First-principles data

## gas-phase dissociation c-C5HF7 → C5HF6 (SMILES F[C]1C(F)=CC(F)(F)C1(F)F) + F, parent molecule: 1,3,3,4,4,5,5-heptafluorocyclopentene
r²SCAN-D4//ωB97X-D3(BJ) results
remark: not checked against measurements
0 K bond dissociation energy: 4.28 eV